DFT results

| compound | case | functional | remark | result |
|---|---|---|---|---|
| amorphous InGaZnO4 with one O atom replaced by N | at the oxygen site bound to gallium at 1.85 and 1.86 Å and to zinc at 2.11 Å before defect formation | HISS | a learned potential made the glass; not checked against measurements, and a related check on crystals missed; a single hole may be bound too weakly; one site in one model; includes a lasting rearrangement of the glass | effective correlation energy U -0.04 eV |
| an N vacancy near the interface of pseudomorphic Al0.25Ga0.75N on GaN(0001) | 0.9 Å into the GaN from interface 2, the N face, (000-1), of GaN against Al0.25Ga0.75N, at a site bonded to 1 Al + 3 Ga | TASK | one site in one model; the same calculation in HSE06 missed its lab check | effective correlation energy U (charge +2) -0.32 eV; effective correlation energy U (charge +1) 2.88 eV; effective correlation energy U (charge 0) 0.16 eV |
| peroxide center from intrinsic hole trapping (q = +2) in amorphous indium-gallium-zinc oxide with a metal atom ratio of 2:3:1 | localized within a few Å of an O site at the valence band maximum, originally coordinated by Ga, Zn and In at 1.90, 1.96 and 2.09 Å, respectively | HSE06 (relaxed in HSE06) | a learned potential made the glass; not checked against measurements, and a related check on crystals missed; one site in one model | effective correlation energy U -0.49 eV |
| interstitial C near the interface of SiO2 on the polar faces of 4H-SiC | 6.8 Å deep in the 4H-SiC from interface 1, Si face (0001) in contact with SiO2, bonds to 1 C + 2 Si in charge state +2, to 1 C + 3 Si in charge state -2 | HISS | one site in one model; a lower state of another sort isn't counted; the same calculation in HSE06 missed its lab check | effective correlation energy U (charge +1) 0.76 eV |
| interstitial O2 molecule in a-GaZnO with Ga:Zn = 1:5 | adjacent to a void, where the charge 0 state is a triplet O2 molecule with one O bound to Zn (2.47 Å) and one bound to no metal | HSE06 (relaxed in HSE06) | a learned potential made the glass; not checked against measurements, and a related check on crystals missed; one site in one model; includes a lasting rearrangement of the glass | effective correlation energy U -0.17 eV |
| gallium vacancy near the heterointerface of pseudomorphic Al0.5Ga0.5N grown on GaN(0001) | 6.0 Å deep in Al0.5Ga0.5N, from interface 2 (N-polar (000-1) GaN against Al0.5Ga0.5N), 4-fold N coordinated | HSE06 hybrid DFT | one site in one model; this method missed its lab check | effective correlation energy U (charge -1) 0.40 eV |
| near-interfacial oxygen vacancy in the Al2O3/GaN(0001) system | interface 2 between GaN (N face, (000-1)) and amorphous Al2O3, 1.1 Å into the Al2O3, 3 Al nearest neighbours | TASK | one site in one model; a nearby site is lower; a lower state of another sort isn't counted; the defect moves or rebonds away from this site; a lower structure may be missing; the same calculation in HSE06 missed its lab check | effective correlation energy U (charge +1) 0.04 eV |
| near-interfacial nitrogen vacancy in the Al2O3/Al0.25Ga0.75N(0001) system | Al0.25Ga0.75N side of interface 1, 1.5 Å in, Ga face (0001) against Al2O3, bonded to 1 Al + 3 Ga | HISS | one site in one model; the same calculation in HSE06 missed its lab check | effective correlation energy U (charge -1) 1.01 eV; effective correlation energy U (charge -2) 0.01 eV |
| N on O's site in amorphous In-Ga oxide (In:Ga = 1:2) | at an O site originally bonded to Ga at 1.81 Å, Ga at 1.86 Å, In at 2.06 Å | HSE06 (relaxed in HSE06) | a learned potential made the glass; not checked against measurements, and a related check on crystals missed; one site in one model | effective correlation energy U 0.49 eV |
| interstitial O near the interface of SiO2 on Si3N4 | 5.5 Å into the amorphous SiO2 from interface 1, bonded to 2 Si at charge 0, bonded to 2 Si at charge -2 | r2SCAN meta-GGA | one site in one model; the defect moves or rebonds away from this site; not converged with the cell's size; its depth differs with its charge; the same calculation in HSE06 missed its lab check | effective correlation energy U (charge -1) 0.02 eV |
| an O vacancy near the interface of SiO2 on GaN(1-100) | 1.4 Å into the amorphous SiO2 from interface 2, at a site bonded to 2 Si | HSE06 hybrid DFT | one site in one model; this method missed its lab check | effective correlation energy U (charge +1) -0.85 eV |
| hydrogen interstitial close to the amorphous Al2O3/amorphous InGa3Zn2O8 interface | site in a-InGa3Zn2O8 at 3.0 Å from interface no. 2, bound to 1 O in the +1 state and to 1 Ga plus 1 In in the -1 state | HSE06 hybrid DFT | one site in one model; not converged with the cell's size; its depth differs with its charge; this method missed its lab check | effective correlation energy U (charge 0) -6.39 eV |